DFT results

| crystal | space group | theory | result |
|---|---|---|---|
| trigonal Ta3W2Mo4 | #164 | r2SCAN | C11 404 GPa; C12 184 GPa; C13 200 GPa; C33 386 GPa; C44 131 GPa; C14 25.3 GPa |
| triclinic MgMo3S4 | #2 | r2SCAN | C24 0.8 GPa; C25 1.0 GPa; C26 0.5 GPa; C34 -7.1 GPa; C35 10.0 GPa; C36 0.8 GPa |
| monoclinic Ba3Hf2VO9 | #12 | r²SCAN+U | C44 107 GPa; C55 112 GPa; C66 105 GPa; C15 12.7 GPa; C25 2.1 GPa; C35 6.5 GPa |
| WOI2Br2 | C2/m | r²SCAN+rVV10 | C46 0.5 GPa |
| orthorhombic V2N (divanadium nitride) | #60 | r2SCAN | C44 154 GPa; C55 166 GPa; C66 161 GPa |
| Ti2Ni3 | Cmcm | r2SCAN | C44 27.1 GPa; C55 65.0 GPa; C66 52.1 GPa |
| orthorhombic Ge2S3 | #62 | r²SCAN+rVV10 | C44 15.7 GPa; C55 20.6 GPa; C66 28.8 GPa |
| cubic Ag4Cu6F19 | #197 | r2SCAN | C11 94.7 GPa; C12 35.9 GPa; C44 9.0 GPa |